- interstitial O near the interface of amorphous HfO2 on amorphous SiO2, 3.4 Å into the amorphous HfO2 from interface 2, bonded to 2 O at charge +2, bonded to 4 Hf at charge -2: HISS (remark: one site in one model; a metastable level in HSE06; the glass itself may hold the carrier; its depth differs with its charge; the same calculation in HSE06 missed its lab check) defect level (+1/0) above EV of a-HfO2 0.51 eV
- bare C54-TiSi2(001), N atom (in C8H24N4Ta; bonded to 2 C and Ta, and to Ti of the surface; one of 2 alike) of reacted Ta(NMe2)5 (split into C8H24N4Ta (on Si and Ti) and C2H6N (on Ti)), coverage 0.64 per nm²: PBEsol ΔSCF on r²SCAN+rVV10 geometries (remark: not checked against measurements; the thin slab distorts; the surface is metastable, as it has a lower form; other products may be lower) core-level N 1s binding-energy shift (relative to N bonded to 2 C and Ta in gaseous Ta(NMe2)5, a mean over 5 such atoms, after adding the adsorbate-free surface's work function) -0.79 eV
- a-HfO2 functionalized with OH at 6.7 groups/nm², reacted GeCl4 (split into Cl3Ge (on O) and Cl (on Hf)), at a coverage of 0.84/nm²: r²SCAN on r²SCAN+rVV10 geometries (remark: one small patch, and a learned potential made the glass; other products may be lower) ΔE_vac relative to the adsorbate-free surface 0.84 eV
- reaction Co(EtCp)2(g) + 14 HCOOH(g) → Co(s) + 28 CO(g) + 23 H2(g): optB88-vdW//rev-vdW-DF2 (remark: this method missed its lab check, putting depositions too far uphill) reaction energy (electronic) 32.52 eV, reaction free energy at 200 °C with each gas at 1 bar 2.73 eV, reaction free energy at 300 °C with each gas at 1 bar -2.22 eV, reaction free energy at 400 °C with each gas at 1 bar -7.21 eV
- clean Si(001)-(2×1) under +1.5% biaxial strain, neutral Ga atom on Si's site, 2.44 nm² supercell: r²SCAN+rVV10 (remark: a bare dimer is flat rather than buckled in some state; on this stretched face a flat dimer may be lower) mean Ga-host bond distance (Ga in the 6th atomic layer) 2.40 Å, d̄(Ga–host), ninth layer 2.39 Å
- reaction of Ir(EtCp)(CO)2 with CH3 in the gas phase to form Ir(cyclo[C(CHCH3)CHCHCHCH])(CO)2 + CH4: PW6B95-D3(BJ)//ωB97X-D3(BJ) (remark: the same calculation in ωB97M-V missed its lab check on activation energies) activation enthalpy at 298 K relative to the separated reactants on the doublet surface 25.1 kJ mol⁻¹
- amorphous In-Ga mixed oxide with a molar In-to-Ga ratio of 1:2, Ga atom (bonded to 5 O; to 4 O without the defect; 3.98 Å from the defect) at an O vacancy (charge 0; the missing O was bonded to 3 Ga; nearest metals Ga at 1.4 Å, Ga at 1.6 Å, Ga at 2.3 Å, In at 3.2 Å and In at 3.7 Å): LAK on r²SCAN geometries (remark: such values missed their lab check; a learned potential made the glass; includes a lasting rearrangement of the glass; the sign means little, as η is near 1) ⁷¹Ga C_Q 19.0 MHz
- gaseous RuF3(OH), name: trifluoro(hydroxo)ruthenium: G0W0@ωB97X-D3(BJ)//ωB97X-D3(BJ) (remark: not checked against measurements; a ground state's spin is unsure) binding energy of occupied level 19, counted from the highest, with levels of like energy grouped 19.1 eV, binding energy of occupied level 20, counted from the highest, with levels of like energy grouped 31.4 eV, binding energy of occupied level 21, counted from the highest, with levels of like energy grouped 32.2 eV, binding energy of occupied level 22, counted from the highest, with levels of like energy grouped 35.6 eV, binding energy of occupied level 23, counted from the highest, with levels of like energy grouped 36.4 eV
- perovskite SrTiO3 with 2 Ca for Sr and 2 Hf for Ti in 8 formula units, one quasi-random cell, stress-free, space group P1, pseudocubic axes a ≤ b ≤ c: PBEsol on r²SCAN+rVV10 geometries (remark: not checked against measurements) mean Ca Born charge Z* parallel to a 2.54 e, mean Born charge of calcium in the b direction 2.49 e, mean cc component of the Born effective charge tensor of Ca 2.53 e, mean Sr Born charge Z* parallel to a 2.52 e, mean Born charge of strontium in the b direction 2.53 e, mean cc component of the Born effective charge tensor of Sr 2.56 e
- cubic AlRh (Pm-3m), vacancy-mediated migration of Ta, occupying the Al lattice site, associated with a missing Al atom: RPBE on r²SCAN geometries (remark: not checked against measurements; may not be converged with the cell's size) Eb(solute–vacancy), with Eb > 0 for attraction 0.17 eV
- amorphous In-Zn oxide (In:Zn = 1:5), Zn atom (bonded to 3 O; to 4 O without the defect; 1.70 Å from the defect) at an O vacancy (charge 0; the missing O was bonded to 1 In and 3 Zn; nearest metals Zn at 1.7 Å, Zn at 1.7 Å, Zn at 1.7 Å, In at 2.5 Å and In at 3.4 Å): HSE06 on r²SCAN geometries (remark: such values missed their lab check; a learned potential made the glass) zinc-67 quadrupolar coupling C_Q 19.7 MHz
- Pt_5 cluster on W(110) with a 1/2 ML (2×1) O overlayer in threefold hollows, most stable structure located, not reacted with the substrate: PBEsol (remark: the same calculation in r2SCAN+rVV10 missed its lab check; a larger cell may hold a lower, longer shape; rests on an intact structure that is metastable against reacting with the surface; the program warned about an electronic state; the flat form may be barely stable, or a saddle; the flat form isn't level) cluster binding energy per atom with respect to atoms in vacuum (> 0 if bound) 5.58 eV
- alpha-Ga2O3 (R-3c), Cl substituting for O (ClO), q = +1: HSE06 Cl-Ga bond length (2 nearest Ga atoms) 2.22 Å, Cl–Ga stretching force constant for the 2 nearest Ga neighbors 7.7 eV/Å², interatomic distance r(Cl–Ga) to the 3rd through 4th closest Ga atoms 2.37 Å, spring constant for stretching between chlorine and the 3rd to 4th closest gallium atoms 3.8 eV/Å²
- insertion reaction AlCl3 + GeH2 → Al(GeH2Cl)Cl2 in the gas phase: ωB97X-D3(BJ) (remark: the bond is only partly broken in the product) net atomic charge of Al in the product from Hirshfeld population analysis 0.36 e, net atomic charge of Ge in the product from Hirshfeld population analysis 0.22 e
- A-La2O3, Hf–N complex (HfLa–NO), lowest-energy structure taken separately for each charge: HSE06 (remark: not checked against measurements) relaxation volume ΔV_rel of the 0 charge state -1.9 Å^3, strain derivative of the formation energy in charge state 0 under tensile biaxial strain in the (001) plane 84 meV/%, formation energy change per unit tensile strain under [100] uniaxial stress, defect charge 0 14 meV/%
- CO2 on the Al-terminated (10-11) surface of Ni2Al3: detailed balance with unit sticking on r²SCAN+rVV10//rev-vdW-DF2 (remark: the same calculation in rev-vdW-DF2 missed its lab check on binding energies) log10(k_des/s⁻¹) at 200 °C -5.0, log10(k_des/s⁻¹) at 300 °C -1.3, log10(k_des/s⁻¹) at 400 °C 1.4
- tetragonal Al3Ru2 (I4/mmm), vacancy-mediated migration of In, substitutional on the Ru site, paired with a Ru vacancy, chemical potentials limited by the elemental phases or spontaneous vacancy formation, competing compounds neglected: PBEsol on r²SCAN geometries (remark: the same calculation in r2SCAN missed its lab check; an upper bound; diffusion in real samples may be far faster) Ea for diffusion, equilibrium cv, Ru-rich 5.42 eV, Ea for diffusion, equilibrium cv, Al-rich 3.75 eV
- V_N defect in the interface region of Si2N2O on Si(001), interface 1, depth 2.4 Å into a-Si2N2O, 3 silicon neighbors: HSE06 (remark: one site in one model; one charge is only metastable; the defect moves or rebonds away from this site; this method missed its lab check) defect level (+1/-1) above EV of a-Si2N2O 2.82 eV, trap level (+1/-1) below EC of a-Si2N2O 2.19 eV
- tetragonal Ti2N (P4_2/mnm), P bound to the N vacancy: r2SCAN (remark: not checked against measurements; the lowest interstitial has a host atom off its site, which may take a high barrier to reach; in the undisturbed crystal it would dissolve less, bind to vacancies more strongly and perhaps move faster) log10 of the vacancy concentration per host atom required to trap 50% of the P at 100 °C -25.7, log10 of the vacancy concentration per host atom required to trap 50% of the P at 400 °C -14.1, log10 of the vacancy concentration per host atom required to trap 50% of the P at 800 °C -8.7
- Si–Br bond rupture by F⁻(aq) in the post-halogen-etch silicon model cluster Si(SiH3)3–Br, 6 added explicit waters, c(etchant) = 1 mol/L, along the associative path: ωB97M-V/C-PCM//B3LYP-D4 (remark: this method missed its lab check; no saddle was found, so a constrained structure stands in for it) relative Gibbs energy of TS1 (Si-F formation, 25 °C, separated reactants taken as zero) 32.2 kJ mol⁻¹, Gibbs free energy of TS2 (Si–Br bond cleavage) relative to the separated reactants at 25 °C -42.1 kJ mol⁻¹
- Ru(EtCp)2 adsorbed on bare Ti(0001), coverage 0.84 per nm², intact: rev-vdW-DF2 (remark: the program warned about an electronic state; partly dissociated, with a bond stretched by over 18%; at best metastable, as a reacted form is lower in r2SCAN+rVV10) shortest bond from adsorbate Ru to surface Ti 2.33 Å
- the gas-phase dissociation Mn(CF3)(CO)4⁻ → Mn(CF3)(CO)3⁻ + CO: ωB97M-V//ωB97X-D3(BJ) (remark: not checked against measurements; the double hybrid and the other functionals disagree; far from the other functionals) dissociation energy D_0 1.63 eV
- CuAu-I ordered InGaAs2 (P-4m2), Be on Ga's site next to Te on As's site, In and Ga in alternate (001) planes (the real alloy is mostly random), charge 0, Cs symmetry: PBEsol at r²SCAN's lattice Be–As separation averaged over 3 neighbours of the defect's beryllium atom (64-site supercell, single-k-point sampling) 2.286 Å
- amorphous In-Ga-Zn oxide (In:Ga:Zn = 4:1:1), O atom (bonded to 3 In and 1 Ga at 1.87 to 2.33 Å), defect-free, quenched sample 6: r²SCAN with semicore states (remark: such values missed their lab check; a learned potential made the glass) ¹⁷O NMR quadrupolar coupling parameter C_Q 2.66 MHz
- rutile GeO2 (P42/mnm) doped with Nb on 2.08% of the Ge sites (7.5×10²⁰ cm⁻³), neutral dopants in a periodic supercell, undoped r2SCAN lattice parameters, without SOC: r2SCAN (remark: not checked against measurements) mean energy of the minority-spin Nb d level in the conduction band relative to the VBM 4.42 eV, lower band edge of the minority-spin Nb d states inside the conduction band, above EV 4.20 eV, top of the minority-spin Nb d-derived conduction-band states, measured from the valence band maximum 4.70 eV, electron occupancy of the spin-down (minority) Nb d level in the conduction band 0.0 %, Nb weight of the minority-spin Nb d level in the CB 66 %
- Si(001)-2×1 with H background coverage around the reaction site and one P atom just beneath that site, reaction SiH2Cl2(g) → SiH2Cl* + Cl* (dissociative adsorption) at the two atoms of one dimer (bare Si and bare Si), 2.36 nm² supercell: transition-state theory on rev-vdW-DF2//r²SCAN+rVV10 (remark: r2SCAN+rVV10 missed its lab check on barriers; a lower path may exist) log10 k_ads→TS (k in s⁻¹) at 1000 °C 10.7
- oxygen vacancy in amorphous In–Zn–O (In:Zn = 1:1), site average: HISS + transition-state theory with r²SCAN prefactors (remark: a learned potential made the glass; not checked against measurements; only 8 of 28 sites gave a value; in r2SCAN it would probably ionise first at most sites; a larger cell would probably lower r2SCAN's barrier at most sites) log10 k_hop(100 °C) in s⁻¹, minimum-Em vacancy jump, vacancy charge 0 -14.5, log10 k_hop(250 °C) in s⁻¹, minimum-Em vacancy jump, vacancy charge 0 -6.4, log10 k_hop(400 °C) in s⁻¹, minimum-Em vacancy jump, vacancy charge 0 -2.0
- dissociation of adsorbed CH2C into adsorbed CH2 and adsorbed C on the Si-terminated (112) surface of tetragonal MoSi2: harmonic transition-state theory on r²SCAN+rVV10//rev-vdW-DF2 (remark: the same calculation in rev-vdW-DF2 missed its lab check on barriers; the surface itself rearranges; the saddle has no imaginary mode on a rigid slab) log10 of the forward rate constant in s⁻¹ at 200 °C -0.9, log10 of the forward rate constant in s⁻¹ at 300 °C 1.6, log10 of the forward rate constant in s⁻¹ at 400 °C 3.3, log10(k_rev/s⁻¹) at 300 °C, per site at unit coverages 8.5
- non-crystalline SiO2 carrying 4.1 fluorine atoms per nm² of surface, N atom (in C8H24MoN4; bonded to 2 C and Mo; one of 3 alike) of reacted Mo(NMe2)4 (inserted into a surface Si-O bond), at a coverage of 0.69/nm²: PBEsol ΔSCF on r²SCAN+rVV10 geometries (remark: its lab check passed, but had no case like this; one small patch, and a learned potential made the glass; the surface is metastable, as it has a lower form; other products may be lower) N 1s binding energy (referenced to the vacuum level of the adsorbate-free surface, calibrated to one measured line) 403.34 eV
- bixbyite In2O3 (Ia-3), Co on In's site, on the In site with 6 O neighbours at a mean 2.18 Å, net spin 3 μB at charge +1 and 4 μB at charge 0, in a metastable form at charge +1: r2SCAN (remark: a lower electronic state was found; the spin is unsure; from an extrapolated curve; such barriers missed their lab check, and real ones can be far lower) classical barrier to electron trapping by the defect in charge state +1, from configuration-coordinate curves 0.00 eV
- Si(111) surface with all other surface sites capped by H, reaction Si3H8(g) → SiH(SiH3)2* + H* (dissociative adsorption) at two neighbouring top atoms (bare Si and bare Si), 1.15 nm² supercell: transition-state theory on rev-vdW-DF2//r²SCAN+rVV10 (remark: r2SCAN+rVV10 missed its lab check on barriers; a lower path may exist) log10 of the reaction rate per free site in s⁻¹ from the gas at 1 Torr and 600 °C 4.1, log10 of the reaction rate per free site in s⁻¹ from the gas at 1 Torr and 800 °C 3.7, log10 of the reaction rate per free site in s⁻¹ from the gas at 1 Torr and 1000 °C 3.4, log10 k_ads→TS (k in s⁻¹) at 400 °C 12.0, log10 k_ads→TS (k in s⁻¹) at 600 °C 12.2, log10 k_ads→TS (k in s⁻¹) at 800 °C 12.3
- amorphous Ga-Zn oxide (Ga:Zn = 1:2), O atom (bonded to 1 Ga and 3 Zn; 2.45 Å from the defect) at interstitial H (charge -1; as H on metal; nearest metals Zn at 1.7 Å, Zn at 1.7 Å, Zn at 2.6 Å, Ga at 2.7 Å and Zn at 2.7 Å): LAK on r²SCAN geometries (remark: such values missed their lab check; a learned potential made the glass; usually not the lowest form at this charge) ¹⁷O NMR quadrupolar coupling parameter C_Q -3.92 MHz